Computed values

Experiment gives HfO2 (phase not stated) a formation enthalpy of -271.5 kcal/mol, or -3.924 eV/atom (298 K).
Q: What does SCAN give for anatase hafnium oxide (remark: doubtful: it includes the strain energy of another functional's geometry)?
A: The energy of formation is -3.90 eV/atom.

Task: estimate the PBE+D3(BJ) result for NbV<sub>3</sub>S<sub>4</sub>Se<sub>4</sub> (P3m1, trigonal).
Answer: energy of formation -0.89 eV/atom